We ran RPBE//rev-vdW-DF2 on the reaction SiBr2Cl2* → SiBr2Cl* + Cl* on Si-terminated HfSi(210) (axes b < c < a) (remark: not checked against measurements) and found that its reaction energy with each species adsorbed separately is -2.03 eV. When an In atom (bonded to 5 O and 1 H; to 6 O without the defect; 1.98 Å from the defect) at an O vacancy holding one H (charge -1; as H on metal; the missing O was bonded to 2 In, 1 Ga and 1 Zn; nearest metals Zn at 1.9 Å, In at 2.3 Å, In at 2.3 Å, Ga at 2.5 Å and In at 3.4 Å) in amorphous In-Ga-Zn oxide (In:Ga:Zn = 1:2:1) is calculated with HSE06 on r2SCAN geometries (remark: such values missed their lab check, which had only other elements; a learned potential made the glass; it may ionize in a larger cell; metals trap two of the electrons, and in HSE06 such forms are almost never as stable as charge +1), the ¹¹⁵In C_Q is 225 MHz. When an In atom (bonded to 5 O; to 4 O without the defect; 3.64 Å from the defect) at an O vacancy holding two H (charge +2; as one H on metal and a hydroxyl; the missing O was bonded to 2 In and 2 Zn; nearest metals Zn at 1.8 Å, In at 2.4 Å, In at 2.4 Å, Zn at 2.8 Å and Zn at 3.6 Å) in amorphous indium zinc oxide with an atomic In:Zn ratio of 1:5 is calculated with LAK on r2SCAN geometries (remark: such values missed their lab check, which had only other elements; a learned potential made the glass), the ¹¹⁵In C_Q is -231 MHz. When the band of the C-C stretch of CH bonded to two C and Hf (mixed with the bend of CH bonded to two C and Hf; C-C stretch of CH3 bonded to C; the highest in wavenumber of 3 such; 2 modes per cell) at the reacting site after the step Si-H* + Hf(MeCp)2Me(OMe) → Si-Hf(MeCp)2(OMe)* + CH4 on Si(100)-(2×1), with one H on each dimer atom (1.2 nm² cell) is calculated with rev-vdW-DF2 (remark: the product may have lower forms), the mean length of the bonds involved in the stretch is 1.419 Å. We ran rev-vdW-DF2 on the transition state for diffusion of C into the TiN(100) surface (C at 1.4 at./nm², between its strongest binding sites on the surface and within 2.15 Å below it) and found that its C height above the topmost atoms of the clean surface is 1.51 Å, its closest carbon–nitrogen contact distance is 1.21 Å, its closest carbon–titanium contact distance is 2.26 Å and its AIM atomic charge q_C is 0.54 e. We ran r2SCAN on HSE06 geometries on Cl on O's site next to interstitial F in monoclinic ZrO2 in P21/c (charge +1, spin 1/2, on the O site with 3 Zr at a mean 2.09 Å, about C1 symmetry, nucleus: Zr with 7 O at 2.04 to 2.36 Å and 1 Cl at 2.92 Å, 2.18 Å from the atom with the most spin) (remark: this charge is never the stable one) and found that its CQ(⁹¹Zr) is 25.0 MHz and its Voronoi spin population of the atom is -0.012 electrons. When an O atom (neighbours Ga at 1.91 Å (which has 4 O), Ga at 2.07 Å (5 O), In at 2.23 Å (5 O), In at 2.24 Å (7 O)) in amorphous indium gallium oxide with an atomic In:Ga ratio of 3:1 (quenched sample no. 5, free of defects, convolved with a 1 eV broadening function, energies calibrated on the observed peak of ZnO) is calculated with LAK with a full core hole on r2SCAN geometries (remark: not checked against measurements; a learned potential made the glass), the O K-edge absorption cross section at the 1st of 3 peaks is 1.32 Mb, the σ_peak (O K-edge, 2nd of 3 peaks) is 0.66 Mb and the O K-edge XANES peak cross-section (peak 3 of 3) is 0.66 Mb. We ran binary-encounter-Bethe (BEB) theory on G0W0 levels//ωB97X-D3(BJ) on gaseous Ni(Me-amd)2 (name: bis(N,N'-dimethylacetamidinato)nickel) (remark: not checked against measurements) and found that its peak electron-impact total ionization cross section (TICS) is 36.9 Å² and its energy of the electron-impact ionisation cross-section maximum is 78 eV. When inward diffusion of F at the Mo/Si-terminated tetragonal MoSi2(110) surface (the most weakly bound atom of an adsorbed layer of 9.3 F atoms/nm² (5 per cell), with the others left on the surface, from its most stable site on the surface to that 2.15 to 4.3 Å deep) is calculated with r2SCAN+rVV10 on rescaled rev-vdW-DF2 geometries (remark: not checked against measurements; metastable, as a structure with a displaced host atom lies lower; a lower route may have been missed; the saddle leads to a state with another adatom moved; not the effective barrier, as the route passes a lower minimum that would trap the atom), the ETS − EIS without zero-point energy is 4.90 eV. We ran ωB97X-D3(BJ) on gaseous La(NH2)(OiPr)2⁻ (doublet, anion of: amidodiisopropoxolanthanum) and found that its ZPE is 5.905 eV. When Ga on Ge's site next to Si on Ge's site in rutile GeO2 in P42/mnm (charge 0, spin 1/2, about Cs symmetry, nucleus: O with 3 Ge at 1.86 to 1.92 Å, 2.6 Å from the atom with the most spin, mean of 2 alike) is calculated with HSE06, the a_iso(¹⁷O) is -2.00 MHz, the anisotropic ¹⁷O hyperfine coupling constant b (A∥ = a + 2b) is -4.35 MHz, the oxygen-17 quadrupole coupling constant (QCC) is 7.68 MHz, the EFG asymmetry parameter η is 0.05, the Voronoi spin population of the atom is 0.021 electrons and the p contribution to the site's PAW-sphere spin magnetisation is 0.019 electrons. When wet-chemical oxidation of the Si-Si bond in the SiGe model cluster Si(OH)3-Si(GeH3)3 by aqueous peracetic acid (1 M etchant, +3 explicit H2O, multi-step oxidation) is calculated with r2SCAN-D4/SMD//B3LYP-D4 (remark: this method missed its lab check; in ωB97M-V/SMD it lies below a neighboring minimum, so is no barrier from that side), the Gibbs free energy of the second transition state (H transfer) relative to the separated reactants at 25 °C is 37.8 kJ/mol. When non-polar orthorhombic Hf0.75Zr0.25O2 (space group Pbcn) doped with 6.25 cat.% Al and charge-balanced by oxygen vacancies on 1.56% of oxygen sites (σ = 0, single SQS configuration, Hf23Zr7Al2O63) is calculated with r2SCAN+rVV10, the effective coordination of O atoms is 2.9 and the average bond length of O is 2.067 Å. We ran optB88-vdW//rev-vdW-DF2 on the reaction IrCl(CO)3* → IrCl(CO)2* + CO* on Al/Ir-terminated IrAl(110) precovered with 5.9 Cl per nm² (cell cross-section 1.02 nm^2) (remark: the same calculation in rev-vdW-DF2 missed its lab check on clean surfaces' barriers; the surface itself rearranges; the layer rearranges into a higher form than its reference, and a lower one may exist; further bonds break past the saddle) and found that its ETS − E(gas-phase reactant) is -1.77 eV and its transition-state destabilization relative to the clean surface, both energies referenced to the gas (positive = less stable) is 1.07 eV. When fluorine-doped GeO2 in the rutile (P42/mnm) structure (F on 3.12% of O sites, 2.2×10²¹ F atoms per cm³) (regularly spaced neutral dopants, constrained to the pristine r2SCAN cell, no SO coupling) is calculated with HSE06 on r2SCAN geometries (remark: this method missed its lab check), the computed energy gap change of the dopant-free host with an equal number of excess electrons in a homogeneous neutralizing background is -0.178 eV, the upward shift of the absorption onset energy (pristine host, same electron density, uniform neutralising background) is 1.782 eV, the m*_opt (undoped host + jellium, same electron concentration) is 0.510 m_e and the bare plasma energy of the jellium-doped host at the same electron density is 2.46 eV. When α-Ga2O3 (R-3c) containing 2.6×10²¹ cm⁻³ substitutional Ce on Ga sites (6.25% site fraction) (regularly spaced neutral dopants, constrained to the pristine r2SCAN cell, no SO coupling) is calculated with r2SCAN (remark: the same calculation in HSE06 missed its lab check; dopant states pin the Fermi level, so the carrier count is an estimate), the m*e,opt of the undoped host in the RBA at matched carrier density is 0.316 m_e and the unscreened Drude plasma frequency of the pure host with equivalent rigid-band electron doping is 1.01 eV. We ran r2SCAN + transition-state theory with a kT/h prefactor on non-defect O atom near the interface of a-In3GaZn2O8 with an a-Al2O3 overlayer (2.0 Å into the amorphous Al2O3 from interface 1, total charge +1, reaction: O-H → H on another O, sought towards the channel's middle) (remark: one path at one site in one model; not checked against measurements) and found that its log10 kf (kf in s⁻¹, ZPE-corrected) at 125 °C is 0.2, its log10 kf (kf in s⁻¹, ZPE-corrected) at 400 °C is 5.6, its log10(k_rev/s⁻¹) with zero-point energy correction at 125 °C is -3.5 and its log10(k_rev/s⁻¹) with zero-point energy correction at 400 °C is 3.4. When the removal of one surface atom as CF(g) on diamond(111), with one H on each top C atom, after adsorbing 1.1 HF per nm² (0.88 nm^2 surface supercell) is calculated with rev-vdW-DF2//r2SCAN+rVV10 (remark: not checked against measurements; a rebuilt layer, which a real surface needn't reach; an upper bound; this coverage is unstable against its neighbours, or a lower structure was missed), the lowest removal energy found among the sites, with any ligands supplied by the surface is 8.92 eV. We ran HSE06 on F at the As position (F_As) in cubic GaAs (spin magnetic moments of 1 and 0 μB in charge states +1 and 0, respectively) (remark: one charge is never the lowest (negative U); it has rearranged away from the named sites) and found that its (1+/0) donor level above the valence band is 0.29 eV and its (1+/0) donor level below the conduction band is 1.06 eV. When W-site Ni at the symmetric tilt grain boundary with (112) boundary plane and [1-10] tilt axis in C11b WSi2 (one impurity atom per 0.82 nm²) is calculated with r2SCAN (remark: not checked against measurements), the E_seg,min (from a substitutional site in bulk WSi2, negative if bound) is -0.63 eV. We ran optB88-vdW on rev-vdW-DF2 geometries on an ordered monolayer of the phosphonic acid C11H26NO3P (R-PO(OH)2 → RPO3H* + ½ H2, R = 11-aminoundecyl) on bare NiAl(110) (remark: not checked against measurements; a small difference, which magnifies errors) and found that its differential reaction energy per molecule from 3.46 to 4.33 molecules/nm² (negative = favorable) is -4.5 eV. When Ti diffusion along the Σ3 (111)[1-10] symmetric tilt grain boundary in fcc Cu is calculated with PBEsol (remark: the same calculation in r2SCAN missed its lab check), the energy of substitutional Ti relative to the lowest-energy Ti configuration there is 0.00 eV and the energy difference between the substitutional Ti–vacancy pair on Cu sites and the most stable state of Ti there is 1.18 eV. We ran r2SCAN with a full core hole on an O atom (neighbours Ga at 1.91 Å (which has 4 O), Ga at 1.91 Å (5 O), In at 2.12 Å (6 O), In at 2.58 Å (6 O)) in amorphous In-Ga oxide (In:Ga = 1:2) (defect-free, quenched sample 4, 1 eV broadening, energy scale calibrated to ZnO's measured peak) (remark: not checked against measurements; a learned potential made the glass) and found that its O K-edge absorption cross section at the 1st of 3 peaks is 1.08 Mb, its σ_peak (O K-edge, 2nd of 3 peaks) is 0.99 Mb and its O K-edge XANES peak cross-section (peak 3 of 3) is 0.84 Mb. When a Zn atom (with a share of the trapped electrons; neighbours O at 1.90, 1.94 and 2.19 Å; nearest metal In at 2.72 Å; 1.76 Å from the defect) at an O vacancy with one H 3.8 Å away (charge -1; as H on metal; the missing O was bonded to 3 In and 1 Zn; the metals nearest to the vacant site are Zn at 1.8 Å, In at 1.8 Å, In at 2.2 Å, Zn at 2.9 Å and In at 3.2 Å) in amorphous indium zinc oxide with an atomic In:Zn ratio of 2:1 is calculated with r2SCAN (remark: a learned potential made the glass; it may ionize in a larger cell; metals trap two of the electrons, and in HSE06 such forms are almost never as stable as charge +1), the change in atomic-sphere s occupancy Δns (same atom, with the defect minus without) is 0.05. When a pair made of a vacancy on the Mo sublattice and O at the S position (V_Mo–O_S) in molybdenite (MoS2) in P63/mmc (2H, exp. lattice, Q = -2, C1 point symmetry) is calculated with RPBE (remark: the structure may be metastable in r2SCAN), the d_min(O–Mo) at the defect is 1.923 Å. When a Ga atom (bonded to 4 O; 3.34 Å from the defect) at an O vacancy (charge 0; the missing O was bonded to 2 Ga and 1 Zn; nearest metals Ga at 1.5 Å, Ga at 1.5 Å, Zn at 2.3 Å, Ga at 2.9 Å and Ga at 3.3 Å) in amorphous gallium zinc oxide with an atomic Ga:Zn ratio of 2:1 is calculated with LAK on r2SCAN geometries (remark: such values missed their lab check; a learned potential made the glass), the ⁷¹Ga NMR quadrupolar coupling parameter C_Q is -13.7 MHz. When one impact of a neutral 25 eV He atom on bare W(100) (incident along the normal, on a line that passes 0.90 Å from W at the top and 1.31 Å from W 1.5 Å below the top, slab at 0 K, depths below the host's highest atom, negative above it) is calculated with r2SCAN molecular dynamics (remark: one trajectory, not a mean), the potential energy gained by the system at time 0.4 fs is 0.04 eV, the potential energy gained by the system at time 2.2 fs is 0.14 eV, the potential energy gained by the system at time 4.1 fs is 0.38 eV, the potential energy gained by the system at time 6 fs is 1.35 eV, the potential energy gained by the system at time 8.1 fs is 9.15 eV and the potential energy gained by the system at time 10.5 fs is 7.36 eV. We ran rev-vdW-DF2 on the band of the antisymmetric N-H stretch of weakly hydrogen-bonded NH2 bonded to Hf and Si (one mode per cell) at the reacting site before the step N-HfCl3* + N2H4 → N-HfCl2(NHNH2)* + HCl (earlier: HfCl4 binds at N-H and loses Cl as HCl) on (0001) surface of β-Si3N4 bearing 6.0 NH2 and 6.0 NH per square nanometer (supercell cross-section 1.5 nm²) (remark: such values missed their lab check in r2SCAN+rVV10) and found that its harmonic wavenumber is 3447 cm⁻¹. When the third transition state in the aqueous cleavage of the Si-Sb bond of Si(OH)3-SbH2 (a cluster model of antimony-doped silicon) by OH⁻ (3 further explicit waters, etchant at 1 mol/L, associative path; at this point: H transfer) is calculated with ωB97M-V/SMD//B3LYP-D4, the q_IAO(central Si) is 1.90 e and the IAO partial charge of the leaving antimony atom is -0.14 e. When Tc at the Ti position (Tc_Ti) in rutile (TiO2) (charge +2, spin 1/2, about C2 symmetry, nucleus: Ti with 6 O at 1.93 to 2.07 Å, 3.63 Å from the atom with the most spin, mean of 4 alike) is calculated with DD-PBE0 on HSE06 geometries (remark: not checked against measurements), the ⁴⁷Ti QCC is -21.9 MHz. We ran HSE06 ΔSCF on r2SCAN+rVV10 geometries on a surface O atom (bonded to 2 Ga, and to Ta of the adsorbate; 1.5 Å below the adsorbate-free surface's top heavy atom) beside the adsorbed product of the step O-Ta(NtBu)(NEt2)2* + H2O → O-Ta(NtBu)(NEt2)(OH)* + HNEt2 (earlier: Ta(NtBu)(NEt2)3 binds at O-H and loses NEt2 as HNEt2) on am-InGaZnO4 with a surface OH concentration of 6.9 per nm² (coverage 0.86 × 10¹⁴ cm⁻²) (remark: its lab check passed, but had no case like this; one small patch, and a learned potential made the glass; the surface is metastable, as it has a lower form; the product may have lower forms) and found that its O 1s core ionization energy (relative to the vacuum level of the surface with no adsorbate, calibrated using one experimental peak) is 535.28 eV and its ΔBE(O 1s) vs. the substrate peak is 0.75 eV. We ran r2SCAN+rVV10 on rescaled r2SCAN geometries on one S atom captured by the Rh monovacancy in RhSi in Pnma (S coordinated by 4 Si and 1 Rh, vacancy formation energy included, S from H2S releasing H2, removed Rh referenced to elemental Rh) (remark: not checked against measurements) and found that its solution energy E_sol excluding zero-point energy is 3.29 eV and its solution energy including r2SCAN zero-point energy is 3.21 eV.